compound & space group & case & functional & remark & result & measured \\
\hline
ordered Mg$_{0.75}$Hg$_{0.25}$Se & Pmm2, #25 & - & r²SCAN & doubtful & harmonic mean of the directional hole effective masses 0.743 m_e & - \\
KScS$_{2}$ & P6$_{3}$/mmc, #194 & - & mTASK & - & harmonic mean of the directional hole effective masses 0.681 m_e & - \\
C$_{6}$F$_{6}$ & P2$_{1}$/c, #14 & - & HSE06+D3(BJ) & doubtful & harmonic mean of the directional hole effective masses 5.119 m_e & - \\
Ba$_{3}$In$_{4}$O$_{9}$ & R32, #155 & - & EV93 & doubtful & harmonic mean of the directional hole effective masses 1.685 m_e & - \\
CdHgZn$_{6}$Te$_{8}$ & Cm, #8 & [010] axis strained by +3%, remaining dimensions unchanged & GGA-PBEsol & - & harmonic mean of the directional hole effective masses 0.175 m_e; strain energy 5.511 meV/atom; stress along the uniaxial loading direction (positive for tension) 2.071 GPa & - \\
lithium disulfide & P6$_{3}$/mmc, #194 & biaxial ε$_{∥}$ = +4.5%, (0001) plane & vdW-DF3-opt1 & doubtful & harmonic mean of the directional hole effective masses 0.881 m_e & - \\
Li$_{5}$RuO$_{4}$ & C2/m, #12 & - & GGA-PBEsol & doubtful: the gap is so narrow that the bands may be inverted & harmonic mean of the directional hole effective masses 2.440 m_e & - \\
SrZrSe3 & Pnma & +1% uniaxial strain along [001], other dimensions held & GGA-PBEsol & doubtful: the gap is so narrow that the bands may be inverted & harmonic mean of the directional hole effective masses 0.558 m_e & - \\
SrIn$_{2}$SnO$_{6}$ & R-3, #148 & biaxial ε$_{∥}$ = +1%, (0001) plane & r²SCAN & doubtful & harmonic mean of the directional hole effective masses 2.573 m_e & - \\
C5H4I2OS2 & C2/c & - & r2SCAN+D3(BJ) & - & harmonic mean of the directional hole effective masses 0.904 m_e; G$_{VRH}$ 7.22 GPa; aggregate Young's modulus Y (VRH) 17.99 GPa; Hill-averaged Poisson ratio 0.245 & - \\
As$_{4}$Se$_{2}$S$_{3}$ & C2/c, #15 & - & rev-vdW-DF2 & doubtful & harmonic mean of the directional hole effective masses 0.380 m_e & - \\
silane & I-43m, #217 & (111) in-plane biaxial strain of -2.4%, no out-of-plane cell relaxation & rVV10 & doubtful & harmonic mean of the directional hole effective masses 1.179 m_e & - \\
C$_{5}$RuSe$_{5}$ & C2/c, #15 & - & BEEF-vdW & - & harmonic mean of the directional hole effective masses 1.110 m_e & - \\
Ba2PbTiO6 & Fm-3m & +2% biaxial strain in the (001) plane & GLLB-SC & doubtful & harmonic mean of the directional hole effective masses 1.531 m_e & - \\
cadmium sulfide & R-3m, #166 & - & PBEsol+D3 & doubtful: it relaxed to a cell whose proportions differ from the given one's by over 8% & harmonic mean of the directional hole effective masses 0.271 m_e & CdS (P63mc): hole mass 0.8 m_e (300 K) \\
Cd$_{6}$MgZnS$_{6}$Se$_{2}$ & Fmm2, #42 & biaxial ε$_{∥}$ = +1.2%, (010) plane & r²SCAN & - & harmonic mean of the directional hole effective masses 0.404 m_e; strain energy 1.804 meV/atom; average in-plane stress (tensile positive) 1.103 GPa & - \\